DFT results

T-phase (P4mm) PbTiO₃ (001) layer between two grounded Pt (001) contacts, 17 cation planes thick, ending in TiO2, fcc Pt strained to fit the film, abrupt single-domain model, with Hf in place of all the outermost cations at its top interface, polarized away from the top interface, at the interface that the polarization points toward; r²SCAN+rVV10 (remark: not checked against measurements); surface density of contacts between the film's Ti and the electrode's Pt: 26.6 per nm²; closest Ti(film)···Pt(electrode) contact: 2.83 Å; interatomic distance averaged over Ti(film)···Pt(electrode) contacts: 2.83 Å